First-principles data

Formula; Case; Functional; Remark; Result
interface between bcc molybdenum (110) and fcc iridium (111); energetically preferred of 3 small samples, layers given bottom to top with 14 and 15 surface cells, strained no more than 1.1%, upper close-packed rows at 11° to the lower, approx. 25% of atoms randomly exchanged between the two atomic layers at the interface; RPBE; "the same calculation in r2SCAN missed its lab check; the mixing is imposed, and needn't be stable"; W_ad (Ir on Mo, demixing energy included) 4.77 J/m²
the fcc Ir(111) / 15 atomic planes of Ta-terminated rock-salt TaN(111) / fcc Ir(111) junction; listed from the bottom up, matched at 4:3:4 surface cells, strained by up to 0.7%, each crystal's close-packed rows turned from the last one's by 30° then 30°, the two leads aligned; RPBE; "the same calculation in r2SCAN missed its lab check; an idealized interface; a lower structure may exist"; W_a of the upper Ir/TaN interface 5.33 J/m²
L12 Al3Sc(111) / CsCl-type IrAl(110) junction; sequence from the lowest layer up, 5:12 near-coincidence of surface cells, strains within 1.8%, 19° rotation between one crystal's close-packed rows and the next's; r2SCAN meta-GGA; "this method missed its lab check; an idealized interface; a layer is distorted or partly rebuilt"; work of adhesion between Al3Sc (bottom) and IrAl (top) 2.67 J/m²
Al-terminated θ-CuAl2(110) / 4 atomic planes of rock-salt TiN(001) / Al-terminated θ-CuAl2(110) junction; lowest layer named first, shared in-plane supercell holding 5:12:5 surface cells, peak strain 2.8%, angle between close-packed rows across the lower interface 16°, across the upper 16°; DFT (PBEsol); "the same calculation in r2SCAN missed its lab check; an idealized interface; a lower structure may exist"; W_ad between TiN and the overlying CuAl2 1.31 J/m²
Rh(111) under a methylated silica monolayer that faces it with 2 methyl groups and 2 hydroxyl groups per Si8O12 cell; low-k dielectric model; r2SCAN+rVV10; "not checked against measurements; an idealized interface; one of the cells came out magnetic"; work of adhesion (W_adh) 0.31 J/m²
the fcc Cu(111) / L12 Al3Sc(111) junction; listed from the bottom up, matched at 16:3 surface cells, strained by up to 0.5%, each crystal's close-packed rows turned from the last one's by 30°; RPBE; "the same calculation in r2SCAN missed its lab check; an idealized interface"; work of adhesion between the lower Cu and the upper Al3Sc 1.98 J/m²
the fcc Cu(111) / Ti-terminated Mn5Si3-type Ti5Si3(10-10) junction; listed from the bottom up, matched at 20:3 surface cells, strained by up to 1.8%, each crystal's close-packed rows turned from the last one's by 3°; r2SCAN meta-GGA; "this method missed its lab check; an idealized interface"; work of adhesion between the lower Cu and the upper Ti5Si3 3.02 J/m²
hcp Ru(0001) / D022 Al3Ta(112) junction; sequence from the lowest layer up, 13:3 near-coincidence of surface cells, strains within 2%, 21° rotation between one crystal's close-packed rows and the next's; r2SCAN meta-GGA; "this method missed its lab check; an idealized interface"; work of adhesion between the lower Ru and the upper Al3Ta 4.13 J/m²